First-principles data

Within PBEsol, MgLaPt4Al2 (R-3m) is found to have an enthalpy of formation of -0.98 eV/atom.

ZnSnGeO₅ (C2/c) was studied in PBEsol, where its enthalpy of formation equals -1.66 eV/atom.

Co2NiPt2 (Amm2) was studied in r²SCAN, where its enthalpy of formation equals -0.11 eV/atom.

the Ir-Rh-Pd compound IrRhPd (P3̄m1) was studied in PET-OMat-S (machine-learned potential), where its enthalpy of formation equals 0.00 eV/atom.

Within r²SCAN, ordered Hf₀.₅Zr₂.₅In₂ (P4/mmm) is found to have an enthalpy of formation of -0.36 eV/atom.

the Co-Pt-Zn compound Co₄Pt₅Zn (P4/mmm) was studied in MACE-MPA-0 (machine-learned potential), where its enthalpy of formation equals -0.17 eV/atom.

Within mBEEF, Cs2SrSe2O8 (R-3m) (remark: doubtful: it includes the strain energy of another functional's geometry) is found to have an enthalpy of formation of -1.78 eV/atom.

Within PET-MAD-S 1.6 (machine-learned potential), the Au-Ag-Zn compound Au₂AgZn (R3̄m) is found to have an enthalpy of formation of -0.09 eV/atom.

Ca2IrRhSi2 (P21/m) was studied in PBEsol, where its enthalpy of formation equals -0.85 eV/atom.

Within SCAN+rVV10, Ba₄As (barium arsenide) (Pm3̄m) (remark: doubtful: it includes the strain energy of another functional's geometry) is found to have an enthalpy of formation of -0.53 eV/atom.

Within LDA, BaPd2Al (Pmmn) (remark: doubtful: it includes the strain energy of another functional's geometry) is found to have an enthalpy of formation of -0.73 eV/atom.

Within LDA, NaTl₂AlF₆ (sodium thallium aluminum fluoride) (Fm3̄m) (remark: doubtful: it includes the strain energy of another functional's geometry) is found to have an enthalpy of formation of -2.88 eV/atom.

the Ta-Co-Sn compound Ta₂Co₃Sn (P6₃/mmc) was studied in r²SCAN, where its enthalpy of formation equals 0.02 eV/atom.

Within HSE06, the Au-Cu-Zn compound AuCu₂Zn (Pmmm) (remark: doubtful: it includes the strain energy of another functional's geometry) is found to have an enthalpy of formation of -0.11 eV/atom.

Within BEEF-vdW, Pd₂Te₂SeS (P2₁) (remark: doubtful: it includes the strain energy of another functional's geometry) is found to have an enthalpy of formation of -0.14 eV/atom.

the Pt-Cu-Ag-Bi compound Pt₄Cu₃AgBi₈ (P3̄m1) was studied in SOGGA, where its enthalpy of formation equals -0.13 eV/atom.

Within MACE-MPA-0+D3(BJ) (machine-learned potential), Sr4MgZnAs4 (Cm) is found to have an enthalpy of formation of -1.02 eV/atom.

the Zr-Nb-Ga compound ZrNbGa (I4/mmm) was studied in r²SCAN, where its enthalpy of formation equals -0.52 eV/atom.

CsICl6 (R-3m) was studied in r2SCAN+SOC (remark: doubtful: it includes the strain energy of another functional's geometry), where its enthalpy of formation equals -0.80 eV/atom.

Within r2SCAN+D3(BJ), ZrNbSe₄ (zirconium niobium selenide) (P2/m) is found to have an enthalpy of formation of -1.23 eV/atom.

the Au-Ag-Li-Cd compound Au₄Ag₂LiCd₂ (Cm) was studied in LDA (remark: doubtful: it includes the strain energy of another functional's geometry), where its enthalpy of formation equals -0.21 eV/atom.

Sn₂PtS₆ (tin platinum sulfide) (C2/m) was studied in optB86b-vdW (remark: doubtful: it includes the strain energy of another functional's geometry), where its enthalpy of formation equals -0.56 eV/atom.

Within PBEsol, the Ni-Ag-Au-In compound Ni₃Ag₅Au₄In₄ (P4̄3m) is found to have an enthalpy of formation of -0.04 eV/atom.

In2V2O7 (C2/m) was studied in vdW-DF-cx (remark: doubtful: it includes the strain energy of another functional's geometry), where its enthalpy of formation equals -2.12 eV/atom.